First-principles data

At the r2SCAN+rVV10 level, the etch step (*O)3Si(OSi(CH3)3) + HF(g) → (*O)2SiF(OSi(CH3)3) + *OH (HF breaking the Si-O back bond) on silylated a-SiO2 (OSiMe3: 2.1 nm⁻², OH: 2.1 nm⁻²) (initial d(Si-O) = 1.59, 1.61, 1.65, 1.65 Å at the reacting Si, 1.65 Å bond broken, cell area 1.45 nm²) (remark: one patch of a glass that a learned potential made; one site of one small amorphous model) shows a Si-F distance at the transition state (a bond that the reaction forms) of 1.96 Å, a O-H distance at the transition state (a bond that the reaction forms) of 1.07 Å, a F-H distance at the transition state (a bond that the reaction breaks) of 1.33 Å, a Si-O distance at the transition state (a bond that the reaction breaks) of 1.86 Å and a lower bound on the transition state's imaginary frequency of 415 cm-1.